When OsAg$_{3}$Br$_{2}$Cl$_{6}$ (C2/m) is calculated with hybrid DFT (HSE06), the theoretical direct gap E$_{g}$^dir is 0.63 eV. We ran DFT (r2SCAN) on intermetallic Ba$_{2}$AgAu$_{2}$ (P4/mbm) and found that its N_5d(E$_{F}$) of Ba in states/(eV·Ba atom) is 0.74, its N_4d(E$_{F}$) of Ag in states/(eV·Ag atom) is 0.019 and its N_5d(E$_{F}$) of Au in states/(eV·Au atom) is 0.031.